Simulation summary

Ag5AuTe8 (space group I-4), Au_{i}[0] defect, 28-atom cell, from the pure elements; DFT-r2SCAN; defect formation energy: 0.6 eV
BaPSb<sub>2</sub> (space group C2/m, no. 12); MS2; calculated gap between filled and empty levels: 0.053 eV
HfTiAsP (space group P-3m1); mBEEF; density of states within about 0.4 eV of the Fermi level: 0.339 states/eV per atom
GeIn<sub>2</sub>N<sub>4</sub>Zn (space group I-42m, no. 121); DFT (LDA) (remark: doubtful: it includes the strain energy of another functional's geometry); energy of formation: -0.3 eV per atom
ZrRu2Ge2 (space group I4/mmm); DFT-HSE06; bulk modulus: 189 GPa
N<sub>3</sub>Sr<sub>3</sub>V (space group Cmcm, no. 63), neutral Sr vacancy (Vac<sub>Sr</sub>) (site 1 of 2), 28-atom cell, from the pure elements; r2SCAN+rVV10; defect formation energy: 2.6 eV
HP3-S<sub>2</sub>Si, Re on the Si site (ReSi), 1 in 8; PBEsol+SOC; net spin moment of the cell: 0.950 μB; largest spin moment on one atom: 0.548 μB; largest orbital moment on one atom, in size: 0.011 μB
Sc3Pt7Si4 (space group P-1), neutral Si-on-Pt antisite (next to 4 Si), 28-atom cell; DFT-r2SCAN; density of states within about 0.4 eV of the Fermi level: 0.417 states/eV per atom
AgAl<sub>3</sub>Cu<sub>3</sub> (space group P1, no. 1); DFT-r2SCAN; transverse speed of sound in a polycrystal: 2.626 km/s; elastic Debye temperature: 366.5 K
Co<sub>5</sub>Nb (space group Cmmm, no. 65); DFT-PBEsol; density of states within about 0.2 eV of the Fermi level: 1.098 states/eV per atom; spin polarisation near the Fermi level: -39.60 %; shear modulus (Hill average): 111.2 GPa; Young's modulus (Hill average): 288.4 GPa; largest spin moment on one atom: 1.240 μB; Poisson's ratio (Hill average): 0.297
Tl2TiCl2Br4 (space group C2/m), (110) surface, 11.5 Å film; HISS+SOC; calculated smallest direct gap: 3.288 eV
ZrNbCo4 (space group F-43m); DFT (LDA); density of states within about 0.4 eV of the Fermi level: 1.510 states/eV per atom; largest spin moment on one atom: 0.003 μB
ordered WS<sub>1.5</sub>Te<sub>0.25</sub>Se<sub>0.25</sub> (space group Pm, no. 6); rev-vdW-DF2; shear modulus (Hill average): 39.28 GPa; Young's modulus (Hill average): 94.92 GPa; highest zone-centre vibration of the computed cell: 414.9 cm⁻¹; energy of mixing from W2S3Se and W2S3Te in the P2/m structure: 2.578 meV/atom; Poisson's ratio (Hill average): 0.208; hole mass (harmonic mean over directions): 0.829 m_e
Ba<sub>2</sub>IP<sub>7</sub> (space group P2<sub>1</sub>/m, no. 11), Se on the P site (SeP) (site 5 of 5), 1 in 28; DFT-PBEsol (remark: doubtful); calculated widest gap near the Fermi level: 0.606 eV
Ag<sub>2</sub>AuF<sub>6</sub>Ga (space group C2/m, no. 12); DFT-HSE06; calculated widest gap near the Fermi level: 2.838 eV; calculated gap between filled and empty levels: 2.838 eV
ZnTiSiO5 (space group Cc), In substituting for Zn, 1 in 4; r2SCAN+D3(BJ)-ATM; calculated widest gap near the Fermi level: 3.075 eV; calculated gap between filled and empty levels: 0.169 eV